First-principles data

Within r²SCAN+SOC, a neutral Al-on-Ga antisite (site 3 of 3) in Sc2Ga8Al (P4/mmm) (44-atom cell) is found to have a mean density of states in a window of roughly ±0.4 eV centred on EF of 0.334 states/eV per atom. Within r²SCAN-L, a neutral potassium-site vacancy in K3WS4 (I-43m) (32-atom cell) is found to have a mean density of states in a window of roughly ±0.4 eV centred on EF of 0.542 states/eV per atom. Zinc at the magnesium position (10-fold site) in Mg12Sc (I4/mmm) (2.08% Zn) was studied in HSEsol, where its mean density of states in a window of roughly ±0.4 eV centred on EF equals 0.391 states/eV per atom. Ruthenium at the rhodium position in skutterudite rhodium triphosphide (1 in 8) was studied in OFR2, where its mean density of states in a window of roughly ±0.4 eV centred on EF equals 0.124 states/eV per atom. Within LDA, platinum at the palladium position in Co5Pd (P-3m1) (25% Pt) is found to have a mean density of states in a window of roughly ±0.4 eV centred on EF of 1.104 states/eV per atom, a spin polarization around the Fermi energy of -34.56 %, a cell spin magnetic moment of 32.93 Bohr magnetons and a highest spin moment of any atom of 1.717 Bohr magnetons. SrZnGa (P63/mmc) was studied in LDA, where its mean density of states in a window of roughly ±0.4 eV centred on EF equals 0.633 states/eV per atom. Within LDA, a neutral strontium-site vacancy in Sr2CaPd3Sb4 (P-4m2) (30-atom cell) is found to have a mean density of states in a window of roughly ±0.4 eV centred on EF of 0.447 states/eV per atom. Neutral antisite germanium on the platinum sublattice (next to 3 Ge, 5 Pt and 2 Si) in ordered Pt3Ge1.5Si0.5 (C2/m) (30-atom cell) was studied in BEEF-vdW, where its mean density of states in a window of roughly ±0.4 eV centred on EF equals 0.345 states/eV per atom. Within AM05, silver at the gold position (site 2 of 3) in Sr2Au4ZnAl3 (P-4m2) (12.5% Ag) is found to have a mean density of states in a window of roughly ±0.4 eV centred on EF of 0.509 states/eV per atom. Within SG4, neutral antisite aluminum on the rhodium sublattice in LaRhPd2Al4 (R-3m) (32-atom cell) is found to have a mean density of states in a window of roughly ±0.4 eV centred on EF of 0.475 states/eV per atom. Within r²SCAN+D3(BJ)-ATM, molybdenum at the titanium position in LaTiAlGe2 (I-4m2) (1 in 5) is found to have a mean density of states in a window of roughly ±0.4 eV centred on EF of 0.687 states/eV per atom. V15Co (Cmmm) was studied in HSE06, where its mean density of states in a window of roughly ±0.4 eV centred on EF equals 1.082 states/eV per atom. Within r2SCAN, arsenic at the antimony position in Pd6SiSb2 (P31m) (1 in 12) is found to have a mean density of states in a window of roughly ±0.4 eV centred on EF of 0.338 states/eV per atom. Within r²SCAN+rVV10, Sr2AgCu3P4 (C222) is found to have a mean density of states in a window of roughly ±0.4 eV centred on EF of 0.332 states/eV per atom. Within PBEsol, Sc4AsTeSe3 (Cm) is found to have a mean density of states in a window of roughly ±0.4 eV centred on EF of 0.319 states/eV per atom, a G_Hill of 43.09 GPa, a Young's modulus (Voigt–Reuss–Hill average) of 105.5 GPa, an ω_max(Γ) of the simulation cell of 272.0 cm⁻¹, a mixing enthalpy with respect to I4/m Sc4AsSe4 and I4/m Sc4AsTe4 of 20.32 meV/atom and a Poisson's ratio (Voigt–Reuss–Hill average) of 0.224. Within r²SCAN+rVV10, Bi substituting for Te (site 1 of 3) in Ta2Mo2Se5Te3 (P3m1) (1 in 9) is found to have a mean density of states in a window of roughly ±0.4 eV centred on EF of 0.353 states/eV per atom, a spin polarization around the Fermi energy of 1.60 %, a cell spin magnetic moment of 3.025 Bohr magnetons and a highest spin moment of any atom of 0.422 Bohr magnetons.